DFT results

Task: estimate the PBEsol result for Ba3Zn6Al3SiGe2 (No. 5).
Answer: average of the 16 shortest interatomic distances from the Ba site 3.429 Å

Task: estimate the r2SCAN-L result for Mg2CdO3 (No. 10).
Answer: median optical excitation energy 9.023 eV

Q: What does rev-vdW-DF2 give for GePbC2 (P3m1)?
A: The atomic volume is 15 Å3/atom.

Task: estimate the r2SCAN+rVV10 result for SbBSe (No. 166).
Answer: C33 69.29 GPa, C44 11.62 GPa and Voigt-Reuss-Hill Poisson ratio ν_VRH 0.280

Q: What does SevenNet-l3i5 (machine-learned potential) give for LiBSe2 (No. 122)?
A: The polycrystalline shear modulus in the Voigt-Reuss-Hill approximation is 22.50 GPa, the VRH Young's modulus is 57.59 GPa, the C11 is 83.06 GPa, the C12 is 27.87 GPa, the C13 is 33.02 GPa and the C33 is 49.02 GPa.

Q: What does HSE06 give for ScAlTa2O8 (I-4)?
A: The calculated band gap is 5.1 eV.

Task: estimate the optB88-vdW result for CH4N2O (No. 113) (at 3 GPa).
Answer: directionally averaged hole effective mass (harmonic mean) 4.455 m0

Q: What does LDA give for Ta2Mo3 (I4/mmm)?
A: The calculated band gap is 0.0 eV.

Q: What does PBEsol give for Hf5Mn4Cu (P4/mmm) (+2.4% uniaxial strain along [110], other dimensions held)?
A: The average nearest-neighbor distance is 2.696 Å, the shortest Mn nearest-neighbour distance is 2.653 Å and the longest Mn bond length in the first coordination shell is 2.773 Å.

Q: What does WC give for hexagonal WC (No. 187)?
A: The electronic DOS in a window of about ±0.2 eV centered on the Fermi energy is 0.149 states/eV per atom.

Q: What does M06-SX give for GeTe5 (No. 63)?
A: The calculated band gap is 0.0 eV.

Task: estimate the rMS-RPBEl result for Sn3Zn2SeTe4 (No. 160).
Answer: electronic DOS in a window of about ±0.2 eV centered on the Fermi energy 0.153 states/eV per atom